compound  symmetry  theory  density of states within about 0.4 eV of the Fermi level [states/eV per atom]
AlNiLa  P21/c  optPBE-vdW  0.707